Calculated properties

When YScAl2N4 (Pmmm) is calculated with r2SCAN+rVV10, the ΔE_f is -1.50 eV per atom.